Within DFT (r2SCAN), Ag_Ru in a-Ru46W28N26 (averaged over sites) (remark: not checked against measurements; a learned potential made the glass; only 1 site gave a value; sites were chosen for an easy hop of the host's atom) is found to have a dopant–vacancy pair binding energy, adjacent Ru vacancy, positive if attractive of 0.71 eV and a migration energy for exchange with a neighbouring Ru vacancy of 0.11 eV.